Computed values

tetragonal Hf3Mn2Pd (P4/mmm) was studied in AM05 (remark: doubtful: the average over energy may be far from the value at the Fermi level itself, and can even change the other way), where its DOS near E_F (about ±0.2 eV) equals 0.567 states/eV per atom.
Within EV93, tetragonal Fe2PtB2 (P4/mbm) is found to have a DOS near E_F (about ±0.2 eV) of 0.585 states/eV per atom, a spin polarization around the Fermi energy of -20.51 %, a maximum local spin moment of 2.149 μ_B, a spin-orbit-induced magnetic anisotropy energy (positive for an easy axis) of -0.112 meV/atom, a uniaxial magnetocrystalline anisotropy constant K_u (positive for easy axis) of -1.876 MJ/m³ and an atomic orbital magnetic moment (most magnetic element) of 0.030 μ_B.